Calculated properties

Calculations on the intermediate in the aqueous cleavage of the Ge-Ge bond of Ge(GeH3)3-GeH3 (a cluster model of germanium) by water (helped by NH3) (3 further explicit waters, etchant at 1 mol/L, direct path with no adduct; at this point: with the bond broken and a new group on the center) with ωB97M-V/SMD//B3LYP-D4 yield an intrinsic atomic orbital charge on the central Ge of 0.42 e, an intrinsic atomic orbital charge on the leaving Ge of -0.40 e and a Ge-O Wiberg bond order (new bond) of 0.70.
Calculations on an ordered monolayer of the alcohol C8H18O (R-OH → RO* + H*, R = octyl, H* on a surface anion) on pristine (101̄0) surface of wurtzite ZnO with r2SCAN+rVV10 on rev-vdW-DF2 geometries (remark: this kind of calculation missed its lab check; at one density or more, protons moved, so the layer isn't quite the equation's product) yield a packing density with the lowest energy per molecule (out of 2.98, 3.98 and 4.47) of 2.98 molecules/nm².
With ωB97M-V/SMD//B3LYP-D4, we obtain for the splitting of Si(OSiH₃)(SiH₃)₂-SiH₃ (a cluster standing in for silicon buried under its native oxide film) at its Si-Si bond by HF₂⁻ dissolved in water (3 extra explicit H2O, [etchant] = 1 M, associative pathway) (remark: this method missed its lab check) a Gibbs energy barrier at 25 °C (largest rise from the reactants or any minimum reached first) of 74.2 kJ/mol, a log10 of the Eyring rate per bond in s⁻¹ (25 °C, 1 mol/L of etchant) of -0.2 and a log10 of the second-order Eyring rate constant per bond in L mol⁻¹ s⁻¹ (25 °C, dilute limit) of -0.2.
With PBEsol, we obtain for S on Si's site near Si on Ti's site in TiSi2 [Fddd] (with a the shortest axis and c the longest) (remark: not checked against measurements) a formation energy relative to that of off-center S on Ti's site of -0.38 eV.
Calculations on Rh(EtCp)(chd) adsorbed on Rh(111) precovered with 5.7 NH per nm² (1.57 nm² cell, chd: 1,3-cyclohexadiene) with RPBE//rev-vdW-DF2 (remark: the same calculation in rev-vdW-DF2 missed its lab check on clean surfaces; it binds differently on the clean surface) yield a change in adsorption energy from the clean surface (positive if weaker) of -0.12 eV.
Calculations on the reaction Si-Si + H2 → Si-H + H-Si of one molecule with one Si-Si bond in a-SiO_x with x = 1.5 (simulation cell: Si₄₄O₆₆) (bond length 2.34 Å at one typical site, Si under attack bonded to 2 O and 2 Si, leaving Si to 4 Si, inclined 96°, 97° and 104° to the bond) with rev-vdW-DF2 on r2SCAN+rVV10 geometries (remark: the same calculation in r2SCAN+rVV10 missed its lab check on reaction energies; the glass is a bond-switching model) yield a reaction energy (from the free gas and the empty glass, negative if favourable) of 0.62 eV.
With r2SCAN, we obtain for migration of the Ni interstitial in B₂Nb [P6/mmm] a magnetic moment of Ni (in the lowest state) of 0 μB, a relaxation volume (in the lowest state) of 16.4 Å³ and a shortest Ni-B distance (in the lowest state) of 1.93 Å.
With RPBE on rescaled r2SCAN geometries, we obtain for an unsupported (110) film with a thickness of 0.62 nm, made of OsSi [Pm3̄m] (3 atomic layers thick, [001] transport direction, T = 300 K) (remark: not checked against measurements) a ballistic conductance per width of 7.95 G₀/nm, a ballistic conductance per cross-sectional area of 0.978 ×10¹⁵ S/m², a ratio to the bulk's ballistic conductance per area of 2.15 and a ratio to the bulk's conductivity (at the same constant relaxation time) of 1.00.
With PBEsol, we obtain for the band of the antisymmetric N-H stretch of weakly hydrogen-bonded NH2 bonded to Hf and Si (one mode per cell) at the reacting site before the step N-Hf(NH2)(NMe2)2* + NH3 → N-Hf(NH2)2(NMe2)* + HNMe2 (earlier: Hf(NMe2)4 binds at N-H and loses NMe2 as HNMe2, then NH3 replaces the grafted group's NMe2 with NH2, releasing HNMe2) on β-Si₃N₄(0001) with NH₂ and NH coverages of 6.0 and 6.0 nm⁻² (A_cell = 1.5 nm²) (remark: not checked against measurements) an infrared intensity (per cell, field normal to the surface) of 0.5 km/mol.
Calculations on the Au interstitial in cubic AsB (lowest-energy state along the hop path) with HSE06 (remark: not checked against measurements) yield a lowest principal value of the elastic dipole (positive if it expands the crystal) (charge +1, Fermi level at the valence band top) of 16.9 eV, a middle principal value of the elastic dipole (positive if it expands the crystal) (charge +1, Fermi level at the valence band top) of 20.8 eV and a highest principal value of the elastic dipole (positive if it expands the crystal) (charge +1, Fermi level at the valence band top) of 34.9 eV.
With r2SCAN, we obtain for near-interfacial nitrogen vacancy in the Al₂O₃/Al₀.₂₅Ga₀.₇₅N(0001) system (interface 2: N-polar Al₀.₂₅Ga₀.₇₅N(0001̄) against Al₂O₃, site 0.9 Å into Al₀.₂₅Ga₀.₇₅N with 1 Al and 3 Ga neighbours) (remark: one site in one model; the same calculation in HSE06 missed its lab check) an effective correlation energy U (charge +1) of 2.55 eV and an effective correlation energy U (charge 0) of 0.45 eV.
With HSE06 on r2SCAN geometries, we obtain for an O atom (bonded to 1 In, 1 Ga and 2 Zn; to 1 Ga and 2 Zn without the defect; 3.92 Å from the defect) at interstitial H (charge -1; as H on metal; nearest metals Zn at 1.7 Å, Zn at 1.8 Å, Zn at 1.9 Å, Zn at 2.4 Å and Ga at 3.1 Å) in amorphous In-Ga-Zn-O (In:Ga:Zn = 1:3:6) (remark: such values missed their lab check; a learned potential made the glass; usually not the lowest form at this charge; includes a lasting rearrangement of the glass) a quadrupole coupling C_Q of ¹⁷O of -3.22 MHz.